Calculated properties

At the optB88-vdW//rev-vdW-DF2 level, the reaction RuCp2* → Ru(Cp)* + (Cp)* on Ru(10-15) precovered with 8.9 CO per nm² (1.69 nm² cell) (remark: the same calculation in rev-vdW-DF2 missed its lab check on clean surfaces' barriers; an adsorbate's ring lies on the surface, and has nearly left its metal; the saddle has no imaginary mode on a rigid slab) shows an E_a from the adsorbed reactant of 1.02 eV. According to optB88-vdW//rev-vdW-DF2, the reaction cyclo[CH(SiI)CHCHCHCH]* → cyclo[CH(Si)CHCHCHCH]* + I* on Co/Si-terminated CoSi2(110) (remark: the same calculation in rev-vdW-DF2 missed its lab check) has an E_a from the adsorbed reactant of 0.16 eV.